Computed values

rev-vdW-DF2 predicts that Ru(C6H6)(chd) adsorbed on Ru(10-15) (chd: 1,3-cyclohexadiene) (remark: this method missed its lab check on binding energies; some starts fell apart, so it may be short-lived) has a harmonic Gibbs free energy of adsorption at 10 Pa and 200 °C of -2.78 eV, a harmonic Gibbs free energy of adsorption at 10 Pa and 300 °C of -2.48 eV and a harmonic Gibbs free energy of adsorption at 10 Pa and 400 °C of -2.18 eV.
rev-vdW-DF2 gives BBr<sub>3</sub>/Mo(111) (remark: this method missed its lab check on binding energies; some starts fell apart, so it may be short-lived) a harmonic Gibbs free energy of adsorption at 10 Pa and 200 °C of -1.80 eV, a harmonic Gibbs free energy of adsorption at 10 Pa and 300 °C of -1.55 eV and a harmonic Gibbs free energy of adsorption at 10 Pa and 400 °C of -1.30 eV.
r2SCAN+rVV10//rev-vdW-DF2 gives C2H4 adsorbed on Cu(111) (remark: the same calculation in rev-vdW-DF2 missed its lab check on binding energies) a harmonic Gibbs free energy of adsorption at 10 Pa and 200 °C of 0.47 eV, a harmonic Gibbs free energy of adsorption at 10 Pa and 300 °C of 0.69 eV and a harmonic Gibbs free energy of adsorption at 10 Pa and 400 °C of 0.91 eV.
rev-vdW-DF2 predicts that CH3C(CH2)OH adsorbed on Ir(211) (remark: this method missed its lab check on binding energies) has a harmonic Gibbs free energy of adsorption at 10 Pa and 200 °C of -0.75 eV, a harmonic Gibbs free energy of adsorption at 10 Pa and 300 °C of -0.47 eV and a harmonic Gibbs free energy of adsorption at 10 Pa and 400 °C of -0.19 eV.
rev-vdW-DF2 gives CH<sub>3</sub>/Rh(111) (remark: this method missed its lab check on binding energies) a harmonic Gibbs free energy of adsorption at 10 Pa and 200 °C of -0.94 eV, a harmonic Gibbs free energy of adsorption at 10 Pa and 300 °C of -0.69 eV and a harmonic Gibbs free energy of adsorption at 10 Pa and 400 °C of -0.45 eV.
optB88-vdW//rev-vdW-DF2 gives SiFI3 on the Si-terminated (021) facet of TiSi2 in the C49 structure (axis convention a < c < b) (remark: the same calculation in rev-vdW-DF2 missed its lab check on binding energies; some starts fell apart, so it may be short-lived) a harmonic Gibbs free energy of adsorption at 10 Pa and 200 °C of 0.65 eV, a harmonic Gibbs free energy of adsorption at 10 Pa and 300 °C of 0.92 eV and a harmonic Gibbs free energy of adsorption at 10 Pa and 400 °C of 1.19 eV.
optB88-vdW//rev-vdW-DF2 gives CH<sub>3</sub>CH<sub>2</sub>CH<sub>3</sub>/CoAl(110) with mixed Al/Co termination (remark: the same calculation in rev-vdW-DF2 missed its lab check on binding energies) a harmonic Gibbs free energy of adsorption at 10 Pa and 200 °C of 0.67 eV, a harmonic Gibbs free energy of adsorption at 10 Pa and 300 °C of 0.89 eV and a harmonic Gibbs free energy of adsorption at 10 Pa and 400 °C of 1.11 eV.
optB88-vdW//rev-vdW-DF2 predicts that SiClI<sub>3</sub> adsorbed on the Si-terminated (112) surface of tetragonal WSi<sub>2</sub> (remark: the same calculation in rev-vdW-DF2 missed its lab check on binding energies; an adsorbate has partly split) has a harmonic Gibbs free energy of adsorption at 10 Pa and 200 °C of 0.01 eV, a harmonic Gibbs free energy of adsorption at 10 Pa and 300 °C of 0.27 eV and a harmonic Gibbs free energy of adsorption at 10 Pa and 400 °C of 0.53 eV.